[r²SCAN] (12-32)-oriented Ba4Ag3Si20 surface (R3c): surface energy γ = 0.90 J/m^2
[r²SCAN] (101)-oriented NaY14Ga3S12 surface (Cm): surface energy γ = 0.86 J/m^2